Computed values

We ran r²SCAN+U on FePdSbO6 (P-31c) and found that its electrons per atom (filled shells, Fe 3d) is 5.6, its band centre from the valence band top (filled shells, Fe 3d) is -6.30 eV, its electrons per atom (filled shells, Pd 4d) is 7.8, its band centre from the valence band top (filled shells, Pd 4d) is -3.94 eV, its electrons per atom (filled shells, Sb 5s) is 0.7 and its band centre from the valence band top (filled shells, Sb 5s) is -8.17 eV.
We ran r²SCAN+rVV10 on Zr$_2$CBi$_2$ (R$\bar{3}$m) and found that its electrons per atom (filled shells, Zr 4d) is 2.9, its electrons per atom (filled shells, C 2p) is 3.3, its band centre from the Fermi level (filled shells, C 2p) is -3.53 eV, its electrons per atom (filled shells, Bi 6s) is 1.9, its band centre from the Fermi level (filled shells, Bi 6s) is -10.90 eV and its electrons per atom (filled shells, Bi 6p) is 3.2.
We ran r2SCAN meta-GGA on Ba$_2$In$_4$Ga$_3$Sn (P$\bar{4}$m2) and found that its electrons per atom (filled shells, Sn 5p) is 2.7 and its band centre from the Fermi level (filled shells, Sn 5p) is -3.15 eV.
When ZrFeZn$_4$ (F$\bar{4}$3m) is calculated with r2SCAN meta-GGA, the electrons per atom (filled shells, Zr 4d) is 3.7, the band centre from the Fermi level (filled shells, Zr 4d) is -2.16 eV, the electrons per atom (filled shells, Fe 3d) is 6.9, the band centre from the Fermi level (filled shells, Fe 3d) is -2.21 eV, the electrons per atom (filled shells, Zn 3d) is 9.9 and the band centre from the Fermi level (filled shells, Zn 3d) is -7.82 eV.